Computed values

crystal & symmetry & case & theory & remark & result \\
\hline
Pt$_{6}$SnPb$_{5}$ & R32 & -2.25% biaxial strain in the (0001) plane, other dimensions held & GGA-PBEsol & without LO-TO splitting & highest-frequency Γ mode without LO–TO splitting 184 cm-1 \\
WCo$_{2}$Cu & I4/mmm & on the lattice of WRh2Cu & HSE & - & net magnetization 0.9 μB/atom \\
SnBaK₄Se₂Te₂ & Pm, No. 6 & - & r2SCAN+rVV10+SOC & - & mean atomic volume 43 Å^3/atom \\
HfSnPtSeS$_{5}$ & P1 & - & BEEF-vdW & - & effective mass of electrons 1.18 m_0 \\